First-principles data

pristine (111) facet of Ir, ordered monolayer of the phosphonic acid C8H19O3P (R-PO(OH)2 → RPO3* + H2, R = octyl), 4.49 molecules per nm², 2 per cell by rev-vdW-DF2 (remark: not checked against measurements) → work function of the uncoated surface 5.79 eV
pristine (110) facet of Ta, ordered monolayer of the carboxylic acid C7HF5O2 (R-COOH → RCOO* + ½ H2, R = pentafluorophenyl), 4.35 molecules per nm², 2 per cell by BEEF-vdW on rev-vdW-DF2 geometries (remark: not checked against measurements) → work function of the uncoated surface 5.01 eV
pristine (0001) facet of Ru, ordered monolayer of the carboxylic acid C12H22O2 (R-COOH → RCOO* + ½ H2, R = undec-10-enyl), 4.54 molecules per nm², 2 per cell by optB88-vdW on rev-vdW-DF2 geometries (remark: not checked against measurements; noisy by about 0.05 eV) → work function of the uncoated surface 5.32 eV
pristine (111) facet of Pt, ordered monolayer of the phosphonic acid C11H25O4P (R-PO(OH)2 → RPO3H* + ½ H2, R = 11-hydroxyundecyl), 5 molecules per nm², 1 per cell by optB88-vdW on rev-vdW-DF2 geometries (remark: not checked against measurements; noisy by about 0.05 eV) → work function of the uncoated surface 5.99 eV
bare WC(0001), ending in W, ordered monolayer of the thiol C12H26S (R-SH → RS* + ½ H2, R = dodecyl), 4.55 molecules per nm², 1 per cell by optB88-vdW on rev-vdW-DF2 geometries (remark: not checked against measurements; noisy by about 0.05 eV) → work function of the uncoated surface 5.07 eV
bare NiAl(110) surface, ordered monolayer of the phosphonic acid C6H2F5O3P (R-PO(OH)2 → RPO3H* + ½ H2, R = pentafluorophenyl), 2.89 molecules per nm², 1 per cell by optB88-vdW on rev-vdW-DF2 geometries (remark: not checked against measurements; noisy by about 0.05 eV) → work function of the uncoated surface 4.89 eV
bare Au(111), ordered monolayer of the carboxylic acid C12H24O2 (R-COOH → RCOO* + ½ H2, R = undecyl), 3.92 molecules per nm², 2 per cell by optB88-vdW on rev-vdW-DF2 geometries (remark: not checked against measurements; noisy by about 0.05 eV; without the herringbone reconstruction) → work function of the uncoated surface 5.50 eV
pristine (0001) facet of Ti, ordered monolayer of the phosphonic acid C18H39O3P (R-PO(OH)2 → RPO3H* + ½ H2, R = octadecyl), 3.37 molecules per nm², 1 per cell by r2SCAN+rVV10 on rev-vdW-DF2 geometries (remark: not checked against measurements; r2SCAN+rVV10's magnetism here may be an artefact) → work function of the uncoated surface 4.62 eV
pristine (111) facet of Al, ordered monolayer of the phosphonic acid C12H11O3P (R-PO(OH)2 → RPO3H* + ½ H2, R = biphenyl-4-yl), 4.15 molecules per nm², 2 per cell by optB88-vdW on rev-vdW-DF2 geometries (remark: not checked against measurements; noisy by about 0.05 eV) → work function of the uncoated surface 4.22 eV
pristine (110) facet of Mo, ordered monolayer of the carboxylic acid C12H22O2 (R-COOH → RCOO* + ½ H2, R = undec-10-enyl), 3.58 molecules per nm², 1 per cell by r2SCAN+rVV10 on rev-vdW-DF2 geometries (remark: not checked against measurements) → work function of the uncoated surface 4.76 eV
pristine (111) facet of Rh, ordered monolayer of the thiol C12H10S (R-SH → RS* + ½ H2, R = biphenyl-4-yl), 3.22 molecules per nm², 1 per cell by optB88-vdW on rev-vdW-DF2 geometries (remark: not checked against measurements; noisy by about 0.05 eV) → work function of the uncoated surface 5.46 eV
Ta-terminated (0001) face of θ-TaN, ordered monolayer of the phosphonic acid C6H7O3P (R-PO(OH)2 → RPO3H* + ½ H2, R = phenyl), 3.84 molecules per nm², 2 per cell by optB88-vdW on rev-vdW-DF2 geometries (remark: not checked against measurements; noisy by about 0.05 eV) → work function of the uncoated surface 5.26 eV
pristine (111) facet of Ni, ordered monolayer of the carboxylic acid C7HF5O2 (R-COOH → RCOO* + ½ H2, R = pentafluorophenyl), 2.75 molecules per nm², 1 per cell by optB88-vdW on rev-vdW-DF2 geometries (remark: not checked against measurements; noisy by about 0.05 eV) → work function of the uncoated surface 5.38 eV